Compound  Symmetry  Case  Method  Remark  Result
3C-SiC  -  Ni-for-Si substitution (Ni_{Si}), net spin 2 μB at charge 0 and 3 μB at charge -1  HISS + one-dimensional multiphonon theory with HSE06 coupling  other routes probably dominate; such values missed their lab check badly, and real capture can be far faster  direct multiphonon-emission cross section for conduction-band electron capture at 300 K, q = 0 3.9e-23 cm²
quartz (SiO₂)  P3₂21, #154  Na at an interstitial site (Naᵢ), net spin 1 μB at charge 0 and 0 μB at charge -1, in a metastable form at charge -1  HISS + one-dimensional multiphonon theory with HSE06 coupling  one charge is never the lowest (negative U); one vibration describes it poorly; near or past the s-wave limit, so it only shows fast capture; such values missed their lab check badly, and real capture can be far faster  direct multiphonon-emission cross section for conduction-band electron capture at 300 K, q = 0 1.3e-14 cm²
monoclinic HfO2  P21/c  Ru on Hf's site, net spin 2 μB at charge 0 and 1 μB at charge -1  r2SCAN + one-dimensional multiphonon theory with HSE06 coupling  other routes probably dominate; such values missed their lab check badly, and real capture can be far faster  direct multiphonon-emission cross section for conduction-band electron capture at 300 K, q = 0 4.2e-22 cm²
wurtzite GaN  -  Cd-for-Ga substitution (Cd_{Ga}), net spin 1 μB at charge 0 and 0 μB at charge -1  HSE06 + one-dimensional multiphonon theory  from an extrapolated curve; near or past the s-wave limit, so it only shows fast capture; such values missed their lab check badly, and real capture can be far faster  direct multiphonon hole capture cross-section at 300 K, charge state -1 7.5e-13 cm²; direct multiphonon hole capture cross-section at 150 K, charge state -1 1.4e-12 cm²; direct multiphonon hole capture cross-section at 450 K, charge state -1 5.3e-13 cm²; hole capture coefficient C_p at 300 K by direct multiphonon capture, initial charge state -1 7.6e-06 cm³/s; apparent activation energy E_σ for hole capture at charge -1, from the cross-section near 300 K -0.02 eV
beta-Si₃N₄  -  vacancy–Ge complex (V_{N}–Ge_{Si}), on the N site with 3 Si neighbours at a mean 1.73 Å, net spin 0 μB at charge +1 and 1 μB at charge 0, in a metastable form at charge +1  HISS + one-dimensional multiphonon theory with HSE06 coupling  such values missed their lab check badly, and real capture can be far faster  direct multiphonon hole capture cross-section at 300 K, charge state 0 7.6e-24 cm²
InGaZnO₄ (indium gallium zinc oxide)  P2/m, #10  oxygen divacancy (V_{O}–V_{O}), with its cations ordered, on the O site with 1 Ga + 3 In neighbours at a mean 2.15 Å and the O site with 1 Ga + 3 In neighbours at a mean 2.15 Å, net spin 1 μB at charge +3 and 0 μB at charge +2  r2SCAN + one-dimensional multiphonon theory with HSE06 coupling  one charge is never the lowest (negative U); other routes probably dominate; the repulsion is overstated; depends on where the coupling is taken; such values missed their lab check badly, and real capture can be far faster  direct multiphonon hole capture cross-section at 300 K, charge state +2 5.8e-23 cm²
diamond cubic Si  -  Mg at an interstitial site (Mgᵢ), net spin 0 μB at charge +2 and 1 μB at charge +1  HSE06 + one-dimensional multiphonon theory  depends on the cell's size; from an extrapolated curve; other routes probably dominate; such values missed their lab check badly, and real capture can be far faster  direct multiphonon-emission cross section for conduction-band electron capture at 300 K, q = +2 5.2e-22 cm²; direct multiphonon-emission cross section for conduction-band electron capture at 150 K, q = +2 2.3e-22 cm²; direct multiphonon-emission cross section for conduction-band electron capture at 450 K, q = +2 1.3e-21 cm²; direct multiphonon electron capture coefficient at 300 K for the defect in charge state +2 1.1e-14 cm³/s; apparent activation energy for thermally activated electron capture, from σ_n(T) near 300 K, capture at charge +2 0.05 eV
alpha-Al₂O₃  R3̄c, #167  C at an interstitial site (Cᵢ), net spin 1 μB at charge +1 and 0 μB at charge 0, in a metastable form at charge 0  r2SCAN + one-dimensional multiphonon theory with HSE06 coupling  one charge is never the lowest (negative U); one vibration describes it poorly; other routes probably dominate; depends on where the coupling is taken; such values missed their lab check badly, and real capture can be far faster  direct multiphonon-emission cross section for conduction-band electron capture at 300 K, q = +1 2.1e-14 cm²